A periodically ordered alloy containing 1 Li_Ru per 16 Ru lattice sites in Ru (P63/mmc) (charge-neutral Ru15Li cell with P-6m2 symmetry, under [0001] uniaxial tensile stress, remaining stresses zero) was studied in r²SCAN (remark: run without spin, though a magnetic state lies lower at the highest stress), where its spacing of the Ru-Ru neighbours stretched most by the load at 12.5% strain in tension equals 3.039 Å, its spacing of the Ru-Ru neighbours stretched most by the load at 15% strain in tension equals 3.126 Å, its spacing of the Ru-Ru neighbours stretched most by the load at 17.5% strain in tension equals 3.207 Å and its spacing of the Ru-Ru neighbours stretched most by the load at 20% strain in tension equals 3.285 Å.